DFT results

## CaB₅C (P4mm)
PBEsol results
mean atomic volume: 9.4 Å³/atom